First-principles data

[HSE06 ΔSCF on r2SCAN geometries] HfSiO4 [I41/amd], F on O's site next to P on Si's site, charge 0, atom: F with 2 Hf at 2.06 to 2.20 Å and 2 O at 2.38 to 2.46 Å, part of the defect (remark: such values missed their lab check, which had only other elements): F 1s core-level binding energy shift relative to substitutional F on the O site in charge state +1 = -3.26 eV
[r2SCAN ΔSCF on r2SCAN+rVV10 geometries] TiN(111) with a complete O monolayer at the would-be N positions and 1/3 ML of H bound to O, F atom (in HF, which has no bond to the surface; bonded to H; donating an H bond to O) of reacted ClF3 (split into Cl (on Ti), 2 × F (on Ti) and HF (with H from the slab, with no bond to the surface)), coverage 1.08 × 10¹⁴ cm⁻² (remark: not checked against measurements; an idealized termination; other products may be lower): ΔEB(F 1s) + Φ(adsorbate-free surface), relative to the average over 3 F bonded to Cl in gaseous ClF3 = -4.13 eV, initial-state part of the F 1s shift (relative to F bonded to Cl in gaseous ClF3, a mean over 3 such atoms, after adding the adsorbate-free surface's work function) = -4.11 eV, final-state (screening) part of the F 1s shift (relative to F bonded to Cl in gaseous ClF3, a mean over 3 such atoms, after adding the adsorbate-free surface's work function) = -0.02 eV
[HSE06 ΔSCF on r2SCAN+rVV10 geometries] clean Si0.5Ge0.5(100)-p(2×2) with buckled dimers, F atom (in F3Si; bonded to Si; one of 3 alike) of reacted SiF4 (split into F3Si (on Ge) and F (on Si)), coverage 0.82 × 10¹⁴ cm⁻² (remark: not checked against measurements; one random arrangement of the alloy; other products may be lower): F 1s XPS chemical shift referenced to the F atom bonded to Si in the free SiF4 molecule = -2.94 eV
[r2SCAN ΔSCF] quartz-type GeO2, F-for-O substitution neighboring a vacant O site, charge +1, atom: F with 1 Ge at 1.74 Å, part of the defect (remark: such values missed their lab check, which had only other elements): F 1s core-level binding energy shift relative to substitutional F on the O site in charge state +1 = -1.93 eV, F 1s initial-state CLS vs. F_O (q = +1) = -2.14 eV, F 1s XPS shift due to final-state effects (referenced to fluorine substituting for oxygen in the +1 charge state) = 0.21 eV